{"compound": "α-cristobalite SiO2(101) with 4.9 single silanols per nm²", "system": "surface O atom (bonded to H and Si, and to Al of the adsorbate; 0.2 Å above the adsorbate-free surface's top heavy atom) beside the adsorbed product of the step O-SiMe3* + Al2Me6 → O-Al2Me5* + SiMe4 (earlier: SiMe3(NMe2) binds at O-H and loses NMe2 as HNMe2), coverage 0.61 per nm²", "method": "r2SCAN ΔSCF on r2SCAN+rVV10 geometries", "remark": "its lab check passed, but had no case like this; the product may have lower forms", "BE(O 1s) relative to E_vac of the surface prior to adsorption (single-line experimental calibration) [eV]": 540.06, "O 1s BE shift from the substrate signal [eV]": 2.09, "initial-state part of BE(O 1s) − BE(substrate O 1s) [eV]": 1.72, "O 1s core-level shift from the substrate line (final-state part only) [eV]": 0.37}
{"compound": "CHCHCHC(CH)CHC on the (0001) surface of ruthenium", "method": "rev-vdW-DF2", "nearest surface Ru distance from adsorbate C [angstrom]": 1.97, "nearest surface Ru distance from adsorbate H [angstrom]": 1.96, "max. C-C bond length (adsorbate) [angstrom]": 1.48, "C–H bond length in the adsorbate [angstrom]": 1.16}
{"compound": "SiH3(NEt2) adsorbed on bare Mo(110)", "system": "coverage 0.89 per nm², reacted: split into SiC4H11N (on Mo) and 2 × H (on Mo), 1 Si-H and 1 C-H bonds opened", "method": "r2SCAN+rVV10", "remark": "this method missed its lab check; other products may be lower", "energy of reactive adsorption from the gas phase, negative for exothermic adsorption [eV]": -4.39}
{"compound": "isolated HfO₂(011) slab of 5 cation layers cleaved from the bulk polar orthorhombic Pmn21 phase", "system": "indexed on a 3.4 × 5.1 × 3.8 Å cell, with 4 H2O taken up on each face per 43 Å² cell, faces named by its polarization as cut", "method": "r2SCAN+rVV10", "remark": "not checked against measurements; the film left that phase as it relaxed, and what it became depends on the search", "d_1,2 (cation layers numbered from the P+ surface) [angstrom]": 3.144, "d_2,3 (cation layers numbered from the P+ surface) [angstrom]": 3.154, "d_3,4 (cation layers numbered from the P+ surface) [angstrom]": 3.150, "d_4,5 (cation layers numbered from the P+ surface) [angstrom]": 3.141}
{"compound": "amorphous Si3N4 with 4.3 NH2 and 4.3 NH per nm²", "system": "reaction N-H* + Mo(NMe2)4 → N-Mo(NMe2)3* + HNMe2 (Mo(NMe2)4 = tetrakis(dimethylamido)molybdenum), 1.16 nm² cell, gas at 10 Pa", "method": "transition-state theory on rev-vdW-DF2//r2SCAN+rVV10", "remark": "this method missed its lab check on sticking probabilities; a structure isn't fully relaxed; its edge-sharing tetrahedra may be unusually reactive; one patch of a glass that a learned potential made; the slab has a lower form", "log10 of the reverse rate constant in s⁻¹ at 250 °C": 12.5}
{"compound": "Sr interstitial in a-Si₃N₄", "system": "charge 0, mean over cells", "method": "HSE06 on r2SCAN geometries", "remark": "not checked against measurements; a learned potential made the glass; the guest binds to a flaw of the glass in some cells; a lower path may be missing", "migration energy barrier to a distance of 10 Å, referenced to the lowest site [eV]": 6.43}
{"compound": "gaseous V(OiPr)", "system": "name: isopropoxovanadium", "method": "r2SCAN-D4//ωB97X-D3(BJ)", "remark": "the triplet is spin-contaminated, so the true gap may differ much", "spin-state splitting E_triplet − E_quintet (no ZPE) [eV]": 0.72}
{"compound": "wurtzite ZnO with Mg on 16.7% of the cation sites", "system": "stress-free, one quasi-random Zn40Mg8O48 cell, uniform polarization reversal through the layered hexagonal structure", "method": "DFT-r2SCAN", "remark": "not checked against measurements", "activation barrier for ferroelectric switching [meV per formula unit]": 87.9, "total energy change on polarization reversal with the dopant configuration frozen [meV per formula unit]": -0.1}
{"compound": "SiH₄ coadsorbed with acac on Rh(111) (acac preadsorbed at 1.3 nm⁻²)", "system": "1.57 nm² cell, acac: acetylacetonate", "method": "optB88-vdW//rev-vdW-DF2", "remark": "the same calculation in rev-vdW-DF2 missed its lab check on clean surfaces; it may split as it lands", "ΔE_ads (negative for stable adsorption) [eV]": -0.25}
{"compound": "zinc-blende SiGe", "system": "Zn interstitial defect, an ordered alloy, net spin 0 μB at charge +2 and 1 μB at charge +1", "method": "HISS", "remark": "such barriers missed their lab check, and real ones can be far lower", "classical activation energy for hole capture at charge +1, from the CC diagram [eV]": 1.47, "Marcus hole-capture barrier, q = +1 [eV]": 1.83}
{"compound": "the reaction SiH2I2* → SiHI2* + H* on Si-terminated PtSi(011) (axes b < a < c)", "method": "harmonic transition-state theory on rev-vdW-DF2", "remark": "this method missed its lab check on barriers; the barrier may be too low, as DFT didn't follow the whole path", "decadic logarithm of the forward rate coefficient in s⁻¹ at 200 °C": 9.9, "decadic logarithm of the forward rate coefficient in s⁻¹ at 300 °C": 10.3, "decadic logarithm of the forward rate coefficient in s⁻¹ at 400 °C": 10.7, "log₁₀(k_−1/s⁻¹), reverse step, per site with θ = 1 for each reacting adsorbate, T = 300 °C": -1.3, "reactive sticking coefficient at 300 °C (log10)": -1.8}
{"compound": "gas-phase dissociation InH2(tBu) → InH(tBu) + H", "method": "PBE0-D3(BJ)//ωB97X-D3(BJ)", "remark": "not checked against measurements", "dissociation energy at 0 K [eV]": 2.80}
{"compound": "amorphous InGaZnO₄", "system": "Zn atom (bonded to 4 O; 1.98 Å from the defect) at an O vacancy (charge +2; the missing O was bonded to 1 Ga and 2 Zn; nearest metals Zn at 2.0 Å, Zn at 2.0 Å, Ga at 2.6 Å, Ga at 2.9 Å and In at 3.7 Å)", "method": "HSE06 on r2SCAN geometries", "remark": "such values missed their lab check; a learned potential made the glass; includes a lasting rearrangement of the glass", "⁶⁷Zn quadrupole coupling C_Q (eQV_zz/h) [MHz]": 28.6}
{"compound": "gaseous Ga(NMe2)2(OiPr)", "method": "PBE0-D3(BJ)", "Ga-N bond length (central atom to ligand) [angstrom]": 1.803, "Ga-O bond length (central atom to ligand) [angstrom]": 1.783, "IAO net atomic charge on the central gallium atom [e]": 1.03, "net Bader charge on the Ga center [e]": 1.73}
{"compound": "Si(001)-(2×1) surface terminated with hydrogen except at the reaction site", "system": "band of the wag of GeH2 bonded to two Si (mixed with the twist of GeH2 bonded to two Si; one mode per cell) at the reacting site before the step Cl* + H* → HCl(g) (with one atom from each of two neighbouring top atoms that aren't dimerised (SiH-Cl and GeH-H); each site atom also has an outer H), 2.4 nm² cell", "method": "DFT-PBEsol", "remark": "not checked against measurements", "infrared intensity I_⊥ (per cell, field perpendicular to the surface plane) [km/mol]": 0.0}
{"compound": "reaction Ru(Me-amd)2(CO)2(g) + 1/3 Si3H8(g) → RuSi(s) + 2 CH3NCCH2(g) + 2 HCN(g) + 2 CO(g) + 13/3 H2(g)", "system": "Me-amd: N,N'-dimethylacetamidinate", "method": "optB88-vdW//rev-vdW-DF2", "remark": "this method missed its lab check, putting depositions too far uphill", "ΔE_rxn (electronic) [eV]": 7.61, "Gibbs reaction energy at 200 °C, all gases at 1 bar each [eV]": 0.49, "Gibbs reaction energy at 300 °C, all gases at 1 bar each [eV]": -0.76, "Gibbs reaction energy at 400 °C, all gases at 1 bar each [eV]": -2.01}
{"compound": "3-atom Ru cluster on the hydroxylated α-Al₂O₃(0001) surface (bridging OH density 15.3 nm⁻²)", "system": "lowest form found, unreacted with the surface", "method": "DFT-PBEsol", "remark": "the same calculation in r2SCAN+rVV10 missed its lab check", "E_f/atom, referenced to the bulk metal [eV]": 4.31, "mean adsorption energy per atom relative to free atoms (positive = exothermic) [eV]": 3.46}
{"compound": "gas-phase dissociative electron attachment e⁻ + Si(SiMe3)Cl2 → Si(SiMe3)Cl + Cl⁻", "method": "CCSD(T)//ωB97X-D3(BJ)", "remark": "not checked against measurements", "reaction threshold energy from thermochemistry at 0 K [eV]": 0.13}
{"compound": "pair of neutral C and Si atoms in vacuum", "system": "lowest electronic state found, the interaction energy over the bare nuclei's repulsion", "method": "scalar-relativistic r2SCAN", "remark": "not checked against measurements", "screening function χ at an internuclear separation of 1.3 Å": 0.000601, "screening function χ at an internuclear separation of 1.4 Å": -0.00225, "screening function χ at an internuclear separation of 1.5 Å": -0.00439}
{"compound": "clean W(110) versus β-Si₃N₄(0001) with surface densities of 6.0 nm⁻² OH and 6.0 nm⁻² NH", "system": "initial uptake of tetrakis(dimethylamido)hafnium after the inhibitor aniline (100 Pa; a layer with a one-molecule gap in each cell wherever it stays), precursor at 10 Pa", "method": "transition-state theory on rev-vdW-DF2//r2SCAN+rVV10 (no better than guessing on published processes)", "remark": "this method missed its lab check on sticking probabilities; first steps on ideal surfaces, not a film's selectivity; the slab has a lower form; this approach missed its lab check on selectivity; uptake on W(110) may be too high", "lg of the uptake rate on W(110) relative to that on hydroxylated Si₃N₄, at 150 °C": 0.0, "lg of the uptake rate on W(110) relative to that on hydroxylated Si₃N₄, at 250 °C": 0.0, "lg of the uptake rate on W(110) relative to that on hydroxylated Si₃N₄, at 350 °C": 0.3}
{"compound": "antipolar orthorhombic (Pbca) HfO₂ doped with 12.5 cat.% Sm, charge-compensated by oxygen vacancies on 3.12% of the O sites", "system": "stress-free, one quasi-random Hf28Sm4O62 cell", "method": "DFT-PBEsol", "remark": "not checked against measurements", "energy relative to the polar orthorhombic Pca2_1 phase [meV per formula unit]": -0.9}
{"compound": "amorphous multicomponent oxide with In, Ga and Zn cations in a mole ratio of 4:1:1", "system": "O atom (bonded to 3 In; 2.68 Å from the defect) at an O vacancy (charge 0; the missing O was bonded to 3 In; nearest metals In at 1.5 Å, In at 1.9 Å, In at 2.9 Å, In at 3.5 Å and In at 3.7 Å)", "method": "LAK on r2SCAN geometries", "remark": "such values missed their lab check; a learned potential made the glass; the structure isn't a minimum in HSE06", "¹⁷O C_Q [MHz]": 4.15}
{"compound": "the aqueous cleavage of the Ge-O bond of Ge(GeH3)3-OGeH3 (a cluster model of germanium's native oxide) by water", "system": "3 further explicit waters, in pure water, direct path with no adduct", "method": "ωB97M-V/C-PCM//B3LYP-D4", "remark": "this method missed its lab check", "free energy of the pre-reaction complex with respect to the isolated reactants at 25 °C [kJ mol⁻¹]": 26.5, "Gibbs energy at 25 °C of the activated complex (forming Ge···O, breaking Ge···O, transfer of 4 H) minus that of the isolated reactants [kJ mol⁻¹]": 107.0, "Gibbs free energy of the product complex relative to the separated reactants at 25 °C [kJ mol⁻¹]": 29.8}
{"compound": "gas-phase dissociation CoCp(N2)⁻ → Co(N2)⁻ + Cp", "method": "ωB97M-V//ωB97X-D3(BJ)", "remark": "not checked against measurements; spin-contaminated", "dissociation energy at 0 K [eV]": 3.48}